Computed values

| Compound | System | Method | Remark | Result |
|---|---|---|---|---|
| amorphous SiO2 with 4.1 OH per nm² | surface O atom (bonded to Si, and to Ga of the adsorbate; 0.4 Å below the adsorbate-free surface's top heavy atom) beside the adsorbed product of the step O-H* + (O)2GaEt* → (O)3Ga* + C2H6 (earlier: GaEt3 binds at O-H and loses Et as C2H6, then the grafted group loses Et as C2H6 to another O-H), coverage 0.69 per nm² | r2SCAN on r2SCAN+rVV10 geometries | one small patch, and a learned potential made the glass; the surface is metastable, as it has a lower form; the product may have lower forms | initial-state Bader charge of O (no core hole) -1.42 e; Bader charge on O in the core-hole state, including the charge of the hole -0.80 e |
| monoclinic hafnium oxide | Au at an interstitial site (Auᵢ), net charge +1 e | r2SCAN | - | q_Bader(O) for one atom 2.8 Å from the defect center -1.35 e; q_Bader(Hf) for one atom 3.0 Å from the defect center 2.64 e; q_Bader(O) for one atom 3.1 Å from the defect center -1.36 e; q_Bader(Hf) for one atom 3.1 Å from the defect center 2.65 e; q_Bader(O) for one atom 3.2 Å from the defect center -1.30 e; q_Bader(O) for one atom 4.3 Å from the defect center -1.33 e |
| alpha-alumina | Mg substitutional on Al paired with a vacancy on the O sublattice (MgAl–VO), net charge -1 e | r2SCAN | the vacancy's electrons may be shared out unevenly | q_Bader(O) for one atom 2.2 Å from the defect center -1.67 e; q_Bader(Al) for one atom 2.2 Å from the defect center 2.42 e; q_Bader(Al) for one atom 2.3 Å from the defect center 1.26 e; q_Bader(O) for one atom 2.3 Å from the defect center -1.67 e; average partial charge from Bader analysis of 2 oxygen atoms 2.4 Å away from the defect center -1.66 e; q_Bader(Al) for one atom 2.6 Å from the defect center 2.40 e |